DFT results

| formula | symmetry | case | method | remark | result |
|---|---|---|---|---|---|
| titanium nitride (TiN) | - | substitutional Sb impurity at the Ti site (SbTi), 1 in 27 | MN15-L | - | electronic density of states near the Fermi level (within about 0.4 eV) 0.357 states/eV per atom |
| ScSbSe2Te | - | S substituting for Te (next to 3 Sb) in a sheet, 1 in 6 | vdW-DF3-opt2 | doubtful | IP 5.1 eV |
| MnKSb | P4/nmm, No. 129 | (100)-oriented surface, 4.5 Å film | r2SCAN meta-GGA | not the ground state | electronic density of states near the Fermi level (within about 0.2 eV) 0.583 states/eV per atom; degree of spin polarisation around EF -14.03 %; maximum local spin moment 3.956 μ_B |
| Al₄Pt₄NiCoTi₂ | Cm, No. 8 | - | EAM (force field) | - | incompressibility 160 GPa |